{"formula": "Sm2SiO4Te", "sg": "Pbcm", "xc": "r2SCAN", "electron effective mass [electron masses]": 0.85}
{"formula": "Sr3InN3", "sg": "P63/m", "xc": "r2SCAN", "electron effective mass [electron masses]": 0.23}
{"formula": "NaOsF6", "sg": "Fm-3m", "xc": "r2SCAN", "electron effective mass [electron masses]": 14.00}
{"formula": "Na2Pb3Te4", "sg": "C2/m", "xc": "r²SCAN+rVV10", "electron effective mass [electron masses]": 0.52}
{"formula": "LiTbP4O12", "sg": "C2/c", "xc": "r2SCAN", "electron effective mass [electron masses]": 0.54}
{"formula": "C15H14O3", "sg": "Pc", "xc": "r²SCAN+rVV10", "electron effective mass [electron masses]": 23.00}
{"formula": "LiAcMn2H8", "sg": "R-3", "xc": "r2SCAN", "electron effective mass [electron masses]": 0.96}
{"formula": "Ce3CuS6", "sg": "Cmc21", "xc": "r2SCAN", "electron effective mass [electron masses]": 25.00}
{"formula": "C10H18O2", "sg": "C2", "xc": "r²SCAN+rVV10", "electron effective mass [electron masses]": 5.40}
{"formula": "Cs2PbBr3F", "sg": "Immm", "xc": "r²SCAN+rVV10", "electron effective mass [electron masses]": 0.30}
{"formula": "Tl2CdMnF6", "sg": "Fm-3m", "xc": "r²SCAN+U", "electron effective mass [electron masses]": 0.57}
{"formula": "LaAuOSe", "sg": "Cmme", "xc": "r2SCAN", "electron effective mass [electron masses]": 0.95}
{"formula": "CsIBr6", "sg": "C2/m", "xc": "r²SCAN+rVV10", "electron effective mass [electron masses]": 0.37}
{"formula": "Mn5Ti(PO4)6", "sg": "P1", "xc": "r²SCAN+U", "electron effective mass [electron masses]": 1.30}
{"formula": "C3H10N10O", "sg": "P-1", "xc": "r²SCAN+rVV10", "electron effective mass [electron masses]": 5.30}
{"formula": "LiBa2TcH6", "sg": "P-3m1", "xc": "r2SCAN", "electron effective mass [electron masses]": 1.30}